Computed values

formula  space group  system  theory  remark  result  experimental value
Rh  -  slab model of the (311) surface, roughly 11 angstroms thick  GGA-PBEsol  -  E_vac − E_F 4.97 eV  -
Ge5Si7  P3m1, trigonal  phosphorus incorporated on the silicon sublattice (site 6 of 7), sublattice concentration 1/21  r²SCAN  doubtful: it includes the strain energy of another functional's geometry  substitution energy 0.60 eV  -
Bi2Te3  R-3m, rhombohedral  freestanding sheet, 3L  PBEsol+D3(BJ)  -  cleavage energy E_cl 0.82 J m-2  -
In2AlGa2As5  P1, triclinic  -  PBE+D3(BJ)  -  directional harmonic mean hole mass ⟨1/m_h*⟩⁻¹ 0.081 mₑ  -
Mg2Co  P6222, hexagonal  -  RPBE  doubtful: it includes the strain energy of another functional's geometry  enthalpy of formation 0.05 eV atom⁻¹  -
Pt2GeSi (100) surface  Pmma, orthorhombic  d_slab = 7.5 Å  DFT-LDA  -  E_vac − E_F 5.11 eV  -
cubic Laves phase SrAl2  -  barium incorporated on the strontium sublattice, doped with 25% barium  GGA-PBEsol  -  unit-cell parameter a 8.247 Å; ⟨d⟩ from the doped site to its 16 NNs 3.471 Å; relative variation of the volume per atom 1.619 %  -
In3AlGa2Zn3O12  Cm  -  MACE-MPA-0 (machine-learned potential)  -  atomic volume 12.0 Å3/atom  -
MgO  -  slab model of the (001) surface, roughly 10 angstroms thick  GGA-PBEsol  -  EA 1.59 eV  -
NiAgAl2  R-3m  (11-20) surface, 4.2 Å film  EAM (force field)  -  E_surf 1.31 J m-2  -
Cd2HgZnS4  Amm2, orthorhombic  -  SevenNet-l3i5 (machine-learned potential)  -  polycrystalline shear modulus in the Voigt-Reuss-Hill approximation 16.44 GPa; E_Hill 44.86 GPa; maximum zone-centre phonon frequency ω_max of the modelled cell 287.7 cm⁻¹; mixing energy relative to Cd3ZnS4 and Hg3ZnS4 in the Amm2 structure 3.495 meV per atom; Poisson's ratio (Hill) 0.364; longitudinal wave speed c_L in a polycrystal 3.854 km s⁻¹  -
Ba2HfO4 (001) surface  I4/mmm, tetragonal  d_slab = 6.8 Å  HSE06@PBE  -  ionization energy 4.77 eV  -
NaAlGe (100) surface  P4/nmm, tetragonal  d_slab = 4.2 Å  GGA-PBE  -  EA 3.00 eV  -
CdZnTe2  P-4m2, tetragonal  neutral tellurium monovacancy, vs. pure elements, 32 atoms/cell  GGA-PBE  doubtful: it includes the strain energy of another functional's geometry  formation energy E_f 1.86 eV  -
CuSe (10-10) surface  P63/mmc, hexagonal  d_slab = 6.7 Å  DFT-LDA  -  E_vac − E_F 5.62 eV  -
Na3PSe4 (100) surface  P-421c, tetragonal  d_slab = 14.7 Å  GGA-PBE  -  E_surf 0.21 J m-2  -
HfZrCN  R3m, rhombohedral  -  rev-vdW-DF2  -  calculated E_gap 0.00 eV  -
Sc2BC2  I4/mmm  neutral Sc vacancy, 25-atom cell, from the pure elements  PET-OMat-S (machine-learned potential)  -  formation energy E_f 4.40 eV  -
HfZrS4  P2/m  -  GLLB-SC  doubtful  CBM effective mass 0.63 mₑ  -
CsRbH2 (11-20) surface  R-3m, rhombohedral  d_slab = 8.8 Å  PBE+D3(BJ)  -  E_surf 0.32 J m-2  -
Sn2SSe3  P2/m  -  r²SCAN+D3(BJ)  -  calculated largest energy gap near the Fermi level 0.957 eV; calculated electronic gap between occupied and empty levels 0.957 eV  -
Cd2SnSe3  P-3m1, trigonal  -  GGA-PBE  -  unit-cell parameter a 4.143 Å; lattice parameter c 10.06 Å  -
TeO2 (001) surface  P43212, tetragonal  d_slab = 9.3 Å  PBE+D3  doubtful: it includes the strain energy of another functional's geometry  E_surf 0.68 J m-2  -
LiBiO3  R-3c, rhombohedral  -  HSE06@PBE  -  calculated E_gap 1.79 eV  LiBiO3 (Pccn): optical gap 1.63 eV (diffuse reflectance)